DFT results

At the r²SCAN+rVV10 level, CoCp2 adsorbed on α-cristobalite SiO2(101) with 4.9 Si-CH3 per nm² (molecular adsorption, coverage 0.61 nm⁻²) shows a deformation energy of the surface of 0.04 eV, a deformation energy of the adsorbate of 0.01 eV, an interaction energy of the deformed adsorbate and surface of -0.58 eV and a nonlocal dispersion term of the adsorption energy of -0.40 eV. According to HISS, a regular Al-O bond near the interface of amorphous Al2O3 on amorphous SiO2 (0.6 Å into the amorphous Al2O3 from interface 1, total charge 0, reaction: Al-O + H2O → Al-OH + H-O) (remark: one path at one site in one model; the bonds that change differ from those named; an end point may not be fully relaxed; more than one step, with one saddle converged; not checked against measurements) has a forward barrier of 1.23 eV. At the HSE06 level, an O vacancy defect in monoclinic Ga2O3 (charge +1, spin 1/2, on the O site with 3 Ga at a mean 1.91 Å, about Cs symmetry, nucleus: O with 3 Ga at 1.83 to 1.96 Å, 3.23 Å from the atom with the most spin, mean of 2 alike) (remark: this charge is never the stable one) shows a net p spin on the atom (in its PAW sphere) of 0.008 electrons. At the r²SCAN with HSE06 band edges level, Cr on the Si site in ordered Ge0.25Si0.75 [P-4m2] (ordered alloy, Wyckoff position 2g with 2 Si and 2 Ge neighbors at an average distance of 2.38 Å, chemical potentials of the pure elements) (remark: not checked against measurements) shows a formation energy with Fermi level in mid gap of 2.12 eV and a most stable charge with Fermi level in mid gap of 0.00 e.